Calculated properties

SnGe3S4Se4, freestanding sheet by PBE (remark: doubtful: the cell and its end members may not have kept one structure) => E_mix (reference: SnSSe and GeSSe sheets of the same type) 15.41 meV atom⁻¹